DFT results

Within the study of doping limits (r2SCAN+rVV10, against HSE06's band edges), BaLaSbO [P4/nmm, no. 129] is found to have an E_CBM − E_pin for n-type doping of -0.99 eV.

SrB2O4 [Pbcn] was studied in PBEsol, where its formation energy equals -2.77 eV/atom.